DFT results

An In atom (bonded to 5 O and 1 H; to 6 O without the defect; 1.90 Å from the defect) at an O vacancy holding two H (charge 0; as two H on metals; the missing O was bonded to 3 In and 1 Zn; nearest metals Zn at 1.9 Å, In at 2.2 Å, In at 2.2 Å, In at 2.3 Å and Zn at 3.0 Å) in am-InGaZnO4 was studied in r²SCAN (remark: not checked against measurements; a learned potential made the glass; with the core hole its sign may differ), where its initial-state In 1s binding-energy shift (relative to its element's mean in the defect-free film) equals 0.03 eV and its initial-state In 1s binding-energy shift (relative to the same atom without the defect) equals 0.32 eV.